First-principles data

* SiO₂(101) (α-cristobalite, 4.9 single silanols/nm²), reaction O-H* + BCl3 + H2O → O-BCl2* + HCl + H2O (first ligand exchange), lateral cell size 1.63 nm²: transition-state theory on HSE06-D3(BJ)//r2SCAN+rVV10 with a ωB97M-V cluster correction (remark: r2SCAN+rVV10 missed its lab check on barriers; the products lie above the transition state) log10(k/s⁻¹) for barrier crossing from an intermediate at 100 °C 7.3, log10(k/s⁻¹) for barrier crossing from an intermediate at 200 °C 8.8, log10(k/s⁻¹) for barrier crossing from an intermediate at 300 °C 9.7, log10(k/s⁻¹) for barrier crossing from an intermediate at 400 °C 10.4